Simulation summary

Within PBEsol, GeSn3Te3Se (Amm2) is found to have a lowest optical phonon at the zone centre (negative if imaginary) of 36.40 cm⁻¹.

MgO (Pm-3m) was studied in AM05 (remark: doubtful: it includes the strain energy of another functional's geometry), where its energy relative to the P63/mmc structure equals 678.9 meV/atom.

Within PBEsol, TiNb6In (Pm-3) is found to have a density of states within about 0.2 eV of the Fermi level of 1.186 states/eV per atom, a shear modulus (Hill average) of 57.83 GPa, a Young's modulus (Hill average) of 155.7 GPa, an elastic constant C11 of 260.8 GPa, an elastic constant C12 of 123.0 GPa and an elastic constant C44 of 51.43 GPa.

ordered In0.5Ga0.25Al0.25P (R3m) was studied in PBEsol (remark: doubtful), where its mean electronic relative permittivity equals 10.34 and its long-wavelength refractive index (mean over directions) equals 3.215.

Mg4Te2SSe (Pmm2) was studied in HSE06, where its computed band gap equals 2.66 eV.

SiSe2 (P6322) was studied in N12, where its lowest optical phonon at the zone centre (negative if imaginary) equals -137.4 cm⁻¹.

Within LDA, CaZn3SeTe3 (R3m) (at 6 GPa) is found to have a volume of 26.2 Å³ per atom.

C3BrN (P2_1/m) was studied in DD-r2SCANH, where its computed smallest direct gap equals 6.406 eV.

Within r2SCAN+rVV10, InNiSn (F-43m) is found to have a formation energy of -0.23 eV per atom.

γ-Si3N4 (biaxially strained by +3% in the (111) plane, cell otherwise fixed) was studied in r²SCAN, where its energy relative to the unstrained cell equals 37.98 meV/atom and its mean in-plane stress, positive in tension equals 22.97 GPa.

Ca3Ag2 (Immm) was studied in PET-OMAD-S (machine-learned potential), where its formation energy equals -0.23 eV per atom.

Ca3NbN3 (Cmcm) was studied in r²SCAN, where its formation energy equals -1.21 eV per atom.